GeCu2O4 (space group C2/c), Fe substituting for Ge, 1 in 4; r²SCAN+rVV10; net spin magnetisation per cell: 4 μ_B; maximum site-projected spin moment: 3.448 μ_B
Ba2ZrPdO6 (space group Fm-3m), Ta substituting for Zr, 1 in 4; HSE06 (remark: doubtful); net spin magnetisation per cell: 0.250 μ_B; maximum site-projected spin moment: 0.069 μ_B